DFT results

| formula | case | method | remark | core-level C 1s binding-energy shift (relative to C bonded to 3 H and C in gaseous Si(OEt)4) [eV] | initial-state part of the C 1s shift (relative to C bonded to 3 H and C in gaseous Si(OEt)4) [eV] | final-state (screening) part of the C 1s shift (relative to C bonded to 3 H and C in gaseous Si(OEt)4) [eV] |
|---|---|---|---|---|---|---|
| clean amorphous InGaZnO$_{4}$ surface | C atom (in C2H5O; bonded to 3 H and C) of reacted Si(OEt)4 (split into C6H15O3Si (on O and Zn) and C2H5O (on Zn)), 0.86 nm⁻² coverage | r2SCAN ΔSCF on r2SCAN+rVV10 geometries | not checked against measurements; one small patch, and a learned potential made the glass; other products may be lower | -0.25 | 0.86 | -1.11 |